Within PBEsol, at the excited state's structure, Ca2ClF13P2 in P-1 is found to have a depth of Ce³⁺'s 5d level below the conduction band of 1.78 eV.